Computed values

Formula	Space group	System	Theory	Remark	Result
H abstraction from adsorbed cyclo[C(CH2)CHCHCHCH] giving adsorbed cyclo[C(CH)CHCHCHCH] and adsorbed H on Ni-terminated δ-Ni2Si(100) (b < a < c setting)	-	-	RPBE//rev-vdW-DF2	not checked against measurements	reaction energy at infinite separation of the adsorbed species 0.65 eV
a shorted capacitor of polar (Pca21) HfO2 (111) between Ru(0001) electrodes	-	6 cation planes thick, hcp Ru strained to fit the film, abrupt single-domain model, polarization counted from cubic fluorite	RPBE on r²SCAN+rVV10 geometries	the same calculation in HSE06 missed its lab check	conduction-band offset from the electrode Fermi level (P away from the interface) 1.96 eV; φ_Bn at the interface where P points from the film into the electrode 2.14 eV; hole injection barrier at the electrode from which the polarization points away 2.59 eV; p-type Schottky barrier with polarisation pointing towards the interface 2.40 eV
monoclinic ZrO2	P21/c	Te on O's site, on the O site with 3 Zr neighbours at a mean 2.09 Å, net spin 1 μB at charge +3 and 0 μB at charge +2, in a metastable form at charge +3	HISS	it has rearranged away from the named sites; one charge is never the lowest (negative U); such values missed their lab check	E_rel (q = +3, from the q = +2 geometry) 0.97 eV; Huang–Rhys factor S for relaxation in charge state +3 from the geometry of charge state +2 24; energy of the effective phonon mode at charge +3, 1D configuration coordinate for the +3/+2 transition 33 meV; E_rel (q = +2, from the q = +3 geometry) 1.08 eV; Huang–Rhys factor S for relaxation in charge state +2 from the geometry of charge state +3 27; energy of the effective phonon mode at charge +2, 1D configuration coordinate for the +3/+2 transition 35 meV
Si(100)-(2×1):H with one H on each dimer atom	-	etch step (*Si)2SiF2 + HF(g) + NH3(g) → (*Si)SiF3 + *SiH + NH3(g) (HF breaking the Si-Si back bond, with NH3 as the proton's relay; once the site has reacted with 1 HF), 1.18 nm² slab cell	ωB97M-V//r²SCAN+rVV10	r2SCAN+rVV10 missed its lab check on barriers	E_a from the adsorbed state 0.69 eV; E_TS relative to the separated reactants -0.27 eV; reverse barrier from the adsorbed products 1.31 eV
gaseous ReCp(CO)2(thf)	-	thf: tetrahydrofuran	PBE0-D3(BJ)	-	shortest Re-C bond length (center to ligand) 1.883 Å; longest Re-C bond length, centre to ligand 2.320 Å; d(Re-O), centre to ligand 2.195 Å; IAO charge on the central Re 0.60 e; q(Re) of the central atom from Bader analysis 1.21 e
amorphous In-Ga-Zn oxide (In:Ga:Zn = 1:3:2)	-	O atom (bonded to 2 In and 1 Ga; 2.90 Å from the defect) at an O vacancy holding two H (charge +2; as one H on metal and a hydroxyl; the missing O was bonded to 2 In and 1 Ga; nearest metals Ga at 1.9 Å, In at 2.1 Å, In at 2.2 Å, Ga at 3.2 Å and Ga at 3.2 Å)	HSE06 on r²SCAN geometries	such values missed their lab check; a learned potential made the glass	C_Q (e²qQ/h) of ¹⁷O 5.29 MHz
the gas-phase dissociation SiMeBr2⁻ → SiMeBr⁻ + Br	-	-	ωB97M-V//ωB97X-D3(BJ)	not checked against measurements	0 K dissociation energy 4.09 eV
MgNiGe	Pnma, orthorhombic	relaxed using the r2SCAN functional, b the shortest axis and c the longest	PBEsol + Boltzmann transport with a constant mean free path	the same calculation in r2SCAN missed its lab check; the mean Hall coefficient's sign depends on the scattering that is assumed; so anisotropic that a polycrystal's value can lie far from the mean	low-field Hall coefficient R_0 for H ∥ a at T = 295 K -0.851 ×10⁻¹⁰ m³/C; low-field ordinary Hall constant at 295 K for a field applied along the b direction (positive if hole-like) -0.210 ×10⁻¹⁰ m³/C; ordinary Hall resistivity per unit field ρ_H/B at 295 K for weak B along c (negative for electron-like conduction) -0.137 ×10⁻¹⁰ m³/C; low-field ordinary Hall constant at 295 K, averaged over field directions (positive if hole-like) -0.399 ×10⁻¹⁰ m³/C
gaseous CH3CHI	-	-	ωB97M-V//ωB97X-D3(BJ)	not checked against measurements	adiabatic ionization potential 7.61 eV
zinc blende BP	-	carbon replacing phosphorus, q = -1	HSE06	from a small supercell, whose images affect the defect strongly	separation between the carbon atom and each of its 4 nearest boron atoms 1.71 Å; stretching force constant between carbon and each of its 4 nearest boron atoms 6.4 eV/Å²
zinc-blende GaAs	F-43m	Cd on Ga's site, charge -1, no free-carrier scattering, 1e20 defects/cm³	r²SCAN + T-matrix and Boltzmann transport	this method missed its lab check on dopants that give free carriers; the defect's scattering is probably a little low	mode-averaged phonon-defect scattering rate at 0.5 THz with only the interatomic force constants (IFCs) perturbed 0.012 ns⁻¹; mode-averaged phonon-defect scattering rate at 1 THz with only the interatomic force constants (IFCs) perturbed 0.26 ns⁻¹; mode-averaged phonon-defect scattering rate at 1.5 THz with only the interatomic force constants (IFCs) perturbed 4.6 ns⁻¹; mode-averaged phonon-defect scattering rate at 2 THz with only the interatomic force constants (IFCs) perturbed 67 ns⁻¹; mode-averaged phonon-defect scattering rate at 3 THz with only the interatomic force constants (IFCs) perturbed 33 ns⁻¹; mode-averaged phonon-defect scattering rate at 4 THz with only the interatomic force constants (IFCs) perturbed 1.0 ns⁻¹
gas-phase dissociative ionization e⁻ + GaMe2Cl → GaMeCl⁺ + CH3 + 2 e⁻	-	-	CCSD(T)//ωB97X-D3(BJ)	not checked against measurements	0 K thermochemical threshold energy 10.23 eV